r2SCAN meta-GGA run on Ni-doped Σ7 (321)[-111] symmetric tilt grain boundary of bcc Mo, substituting for Mo, 2.69 solute atoms per nm² finished: d_min(Ni-Mo) = 2.43 Å, q_Bader(Ni solute) = -0.67 e, increase in normal expansion over the pure, solute-free grain boundary = -0.21 Å